DFT results

crystal & symmetry & method & density of states within about 0.4 eV of the Fermi energy [states/eV per atom] \\
\hline
CaHfPd$_6$ & #123 & SG4 & 0.635 \\